{"compound": "Au2PdTi", "space_group": "Pmmn, No. 59", "method": "r2SCAN", "volume [Å³/atom]": 16.2}
{"compound": "Ti5AlPb2", "space_group": "I4/mcm", "system": "(101) surface, 6.9 Å film", "method": "PBEsol", "density of states within about 0.2 eV of the Fermi level [states/eV per atom]": 1.320}